Ba3Ag4Au4 (110) surface [Immm, No. 71]
functional: r2SCAN
adsorption energy of intact H2 (r²SCAN): -0.07 eV